DFT results

Crystal	Symmetry	System	Theory	Remark	Result
wurtzite AlN	P63mc	Cr on Al's site, charge -1, spin 2, about C3v symmetry, nucleus: Cr with 4 N at 2.03 to 2.07 Å, part of the defect and with the most spin	r2SCAN on HSE06 geometries	transition-metal guests' couplings missed their lab check; the orbital term is left out, and may be large; in a test radical the isotropic part was over 25% off the all-electron value	A_iso(⁵³Cr) 16.1 MHz; b(⁵³Cr) (hyperfine convention A∥ = a_iso + 2b) 6.30 MHz
layered hexagonal (held flat) GaN with In on 16.7% of the cation sites	-	clamped to the wurtzite phase's (0001) plane at -2% biaxial strain, one quasi-random Ga40In8N48 cell	r2SCAN+rVV10	not checked against measurements	cell length a 3.172 Å; lattice constant c 5.619 Å
HfZrO4	Pc	F on O's site next to Ti on Hf's site, polar orthorhombic phase, Hf and Zr in alternate (001) planes, charge -1, spin 1, on the O site with 2 Hf and 1 Zr at a mean 2.11 Å, about C1 symmetry, nucleus: Ti with 6 O at 2.16 to 2.40 Å and 1 F at 2.19 Å, part of the defect and with the most spin	HSE06	transition-metal guests' couplings missed their lab check; much of the isotropic part may be the PAW potential's error; the orbital term is left out, and may be large	⁴⁷Ti hyperfine matrix eigenvalue with the smallest absolute value 37.8 MHz; ⁴⁷Ti principal hyperfine coupling constant (intermediate in magnitude) 43.9 MHz; ⁴⁷Ti hyperfine matrix eigenvalue with the largest absolute value 46.0 MHz; a_iso^core(⁴⁷Ti) 51.2 MHz
amorphous InGaZnO_x (In/Ga/Zn molar ratio 2/1/3)	-	O atom (bonded to 2 In and 1 Ga at 1.85 to 2.15 Å), undefected host, quenched structure no. 3	HSE06 on r2SCAN geometries	such values missed their lab check; a learned potential made the glass	¹⁷O C_Q 4.47 MHz